Relaxed structures from a DFT study of a free-standing (110) film of 6 cation layers cut from tetragonal (P42/nmc) ZrO2; indexed on a 3.6 × 3.6 × 5.2 Å cell, with 1 × (O replaced by NH) on each face per 26 Å² cell

They can include metastable forms, forms that only their symmetry keeps from distorting, and reference structures, such as a clean host or a free molecule. Many lattices were held, and may come from another functional. Learned potentials proposed many of the starting structures, and made any amorphous part.

A film (2 H, 2 N, 22 O and 12 Zr atoms), relaxed in r2SCAN+rVV10:
38
Lattice="5.0837 0 0 0 5.2038 0 0 0 31.6" pbc="T T F"
H 0.198 3.775 6.987
N 0.294 3.804 8.003
O 3.023 1.14 8.364
Zr 1.58 5.074 9.053
Zr 4.217 2.48 9.254
O 2.775 3.74 9.861
O 0.665 1.346 10.194
O 0.349 3.98 10.687
O 3.363 1.567 11.131
Zr 1.793 2.821 11.636
Zr 4.604 0.22 11.972
O 3.045 4.171 12.473
O 1.074 1.308 12.94
O 0.661 3.865 13.317
O 3.79 1.005 13.829
Zr 2.185 4.977 14.284
Zr 5.027 2.379 14.655
O 3.424 3.604 15.108
O 1.485 1.276 15.628
O 1.053 3.924 15.972
O 4.197 1.596 16.492
Zr 2.595 2.821 16.945
Zr 0.354 0.223 17.316
O 3.832 4.195 17.771
O 1.877 1.335 18.283
O 1.464 3.892 18.66
O 4.577 1.029 19.127
Zr 3.018 4.98 19.628
Zr 0.745 2.379 19.964
O 4.259 3.632 20.468
O 2.189 1.22 20.913
O 1.873 3.854 21.406
O 4.847 1.459 21.739
Zr 3.404 2.719 22.346
Zr 0.958 0.125 22.547
O 4.599 4.059 23.235
N 2.244 1.396 23.597
H 2.338 1.427 24.613
